Sr$_2$Au$_4$InGa$_3$ (P$\bar{4}$m2), neutral Au vacancy ($\mathrm{V_{Au}}$) (site 1 of 3), 30-atom cell by r2SCAN meta-GGA => density of states within about 0.4 eV of the Fermi level 0.439 states/eV per atom
SrHf$_{29}$Si$_{18}$ (Cm) by r2SCAN meta-GGA => density of states within about 0.4 eV of the Fermi level 0.460 states/eV per atom